Computed values

Within PBEsol, Mg4Sc5Ni (P4/mmm) is found to have a C33 of 59.07 GPa, a C44 of 49.68 GPa, a highest spin moment of any atom of 0.037 Bohr magnetons, a polycrystalline Poisson's ratio ν (Hill average) of 0.295, an isotropic aggregate V_P of 5.554 km s⁻¹ and a S-wave velocity of the polycrystalline material of 2.992 km s⁻¹.
SrCo4Ge6 (I-42m, No. 121) was studied in PBEsol, where its C33 equals 277.5 GPa, its C44 equals 87.90 GPa, its polycrystalline Poisson's ratio ν (Hill average) equals 0.275, its isotropic aggregate V_P equals 5.491 km s⁻¹, its S-wave velocity of the polycrystalline material equals 3.061 km s⁻¹ and its θ_D from elastic constants equals 409.4 K.
Within PBEsol, Hf3Zr2TaN6 (P3m1, No. 156) is found to have a C33 of 562.4 GPa, a C44 of 138.4 GPa and a polycrystalline Poisson's ratio ν (Hill average) of 0.250.
Hf5NbRu4 (P4/mmm) was studied in PBEsol, where its C33 equals 308.8 GPa, its C44 equals 86.06 GPa, its polycrystalline Poisson's ratio ν (Hill average) equals 0.293, its isotropic aggregate V_P equals 4.845 km s⁻¹, its S-wave velocity of the polycrystalline material equals 2.623 km s⁻¹ and its θ_D from elastic constants equals 338.4 K.
Ti4InSbN2 (P-6m2, No. 187) was studied in PBEsol, where its C33 equals 253.2 GPa, its C44 equals 92.84 GPa, its polycrystalline Poisson's ratio ν (Hill average) equals 0.300, its isotropic aggregate V_P equals 6.019 km s⁻¹, its S-wave velocity of the polycrystalline material equals 3.219 km s⁻¹ and its θ_D from elastic constants equals 442.2 K.
Cr4AuGeC2 (P-6m2, No. 187) was studied in PBEsol, where its C33 equals 353.8 GPa, its C44 equals 73.45 GPa, its polycrystalline Poisson's ratio ν (Hill average) equals 0.325, its isotropic aggregate V_P equals 6.031 km s⁻¹, its S-wave velocity of the polycrystalline material equals 3.074 km s⁻¹ and its θ_D from elastic constants equals 459.1 K.
Within PBEsol, Mg2YPd4Al (R-3m, No. 166) is found to have a C33 of 147.1 GPa, a C44 of 24.70 GPa, a polycrystalline Poisson's ratio ν (Hill average) of 0.362, an isotropic aggregate V_P of 4.580 km s⁻¹, a S-wave velocity of the polycrystalline material of 2.129 km s⁻¹ and a θ_D from elastic constants of 280.0 K.
Within PBEsol, ScRu2Ge2 (I4/mmm, No. 139) is found to have a C33 of 226.9 GPa, a C44 of 33.15 GPa and a polycrystalline Poisson's ratio ν (Hill average) of 0.371.
Within HSE06, SrPt3Ga4 (P4/mmm, No. 123) is found to have a C33 of 136.4 GPa, a C44 of 26.28 GPa and a polycrystalline Poisson's ratio ν (Hill average) of 0.394.
Within PBEsol, Ca2Pd2Bi (P4/mbm, No. 127) is found to have a C33 of 74.03 GPa, a C44 of 34.37 GPa, a polycrystalline Poisson's ratio ν (Hill average) of 0.329, an isotropic aggregate V_P of 3.613 km s⁻¹, a S-wave velocity of the polycrystalline material of 1.825 km s⁻¹ and a θ_D from elastic constants of 216.3 K.
Within PBEsol, CdBeZnHgTe4 (I-4, No. 82) is found to have a C33 of 63.49 GPa, a C44 of 27.99 GPa, a highest zone-center phonon frequency of the computed cell of 438.7 cm^-1, a mixing energy relative to CdZn2HgTe4 and CdBe2HgTe4 in the I-4 structure of 1.808 meV atom⁻¹, a polycrystalline Poisson's ratio ν (Hill average) of 0.309 and an isotropic aggregate V_P of 3.451 km s⁻¹.
La6ZnIn (I4/mmm, No. 139) was studied in PBEsol, where its C33 equals 42.46 GPa, its C44 equals 33.81 GPa, its polycrystalline Poisson's ratio ν (Hill average) equals 0.273, its isotropic aggregate V_P equals 2.948 km s⁻¹, its S-wave velocity of the polycrystalline material equals 1.648 km s⁻¹ and its θ_D from elastic constants equals 174.3 K.
SrNi2Si2 (I4/mmm, No. 139) was studied in PBEsol, where its C33 equals 109.7 GPa, its C44 equals 65.71 GPa, its polycrystalline Poisson's ratio ν (Hill average) equals 0.249, its isotropic aggregate V_P equals 5.508 km s⁻¹, its S-wave velocity of the polycrystalline material equals 3.183 km s⁻¹ and its θ_D from elastic constants equals 416.3 K.
Within PBEsol, HfCo2P2 (P-3m1, No. 164) is found to have a C33 of 301.4 GPa, a C44 of 100.5 GPa, a polycrystalline Poisson's ratio ν (Hill average) of 0.310, an isotropic aggregate V_P of 5.936 km s⁻¹, a S-wave velocity of the polycrystalline material of 3.112 km s⁻¹ and a θ_D from elastic constants of 435.4 K.
Within PBEsol, CaY2InN (P4/mmm, No. 123) is found to have a C33 of 145.3 GPa, a C44 of 63.60 GPa and a polycrystalline Poisson's ratio ν (Hill average) of 0.188.
Ta3Al2 (P4/mbm, No. 127) was studied in PBEsol, where its C33 equals 279.7 GPa, its C44 equals 142.4 GPa, its polycrystalline Poisson's ratio ν (Hill average) equals 0.240, its isotropic aggregate V_P equals 5.326 km s⁻¹, its S-wave velocity of the polycrystalline material equals 3.114 km s⁻¹ and its θ_D from elastic constants equals 403.4 K.
HfV6Sn6 (P6/mmm, No. 191) was studied in PBEsol, where its C33 equals 285.6 GPa, its C44 equals 81.62 GPa, its polycrystalline Poisson's ratio ν (Hill average) equals 0.234, its isotropic aggregate V_P equals 5.465 km s⁻¹, its S-wave velocity of the polycrystalline material equals 3.220 km s⁻¹ and its θ_D from elastic constants equals 408.9 K.
CsRbBr2F2 (I4mm, No. 107) was studied in PBEsol, where its C33 equals 59.16 GPa, its C44 equals 4.11 GPa, its polycrystalline Poisson's ratio ν (Hill average) equals 0.332, its isotropic aggregate V_P equals 2.727 km s⁻¹, its S-wave velocity of the polycrystalline material equals 1.367 km s⁻¹ and its θ_D from elastic constants equals 149.9 K.
Within PBEsol, Mg4Rh2PtAu (R-3m, No. 166) is found to have a C33 of 235.1 GPa, a C44 of 55.10 GPa, a polycrystalline Poisson's ratio ν (Hill average) of 0.284, an isotropic aggregate V_P of 4.678 km s⁻¹, a S-wave velocity of the polycrystalline material of 2.571 km s⁻¹ and a θ_D from elastic constants of 344.5 K.
Within r2SCAN, AlSiO3 (P-31m) is found to have a C33 of 264.2 GPa, a C44 of 64.02 GPa, a polycrystalline Poisson's ratio ν (Hill average) of 0.258, an isotropic aggregate V_P of 9.701 km s⁻¹, a S-wave velocity of the polycrystalline material of 5.541 km s⁻¹ and a θ_D from elastic constants of 831.2 K.
Within PBEsol, WPd2Ag (P4/mmm, No. 123) is found to have a C33 of 259.7 GPa, a C44 of 96.92 GPa and a polycrystalline Poisson's ratio ν (Hill average) of 0.319.
Within PBEsol, BaPdIn (P-62m, No. 189) is found to have a C33 of 78.96 GPa, a C44 of 31.21 GPa, a polycrystalline Poisson's ratio ν (Hill average) of 0.335, an isotropic aggregate V_P of 3.183 km s⁻¹, a S-wave velocity of the polycrystalline material of 1.585 km s⁻¹ and a θ_D from elastic constants of 178.9 K.
Pd3PtCd2 (P4/mmm) was studied in r2SCAN, where its C33 equals 189.3 GPa, its C44 equals 81.46 GPa, its polycrystalline Poisson's ratio ν (Hill average) equals 0.356, its isotropic aggregate V_P equals 4.167 km s⁻¹, its S-wave velocity of the polycrystalline material equals 1.971 km s⁻¹ and its θ_D from elastic constants equals 260.8 K.
TiAuAl2 (P4/mmm, No. 123) was studied in HSE06, where its C33 equals 211.7 GPa, its C44 equals 78.98 GPa and its polycrystalline Poisson's ratio ν (Hill average) equals 0.272.